Computed values

According to DFT (LDA), wurtzite AlN with Si on 6.25% of the cation sites and compensating vacancies on 2.08% of the cation sites ((0001) film at +1% biaxial strain, one quasi-random Al44Si3N48 cell) (remark: not checked against measurements) has a lattice constant a of 3.111 Å and a c lattice parameter of 4.907 Å.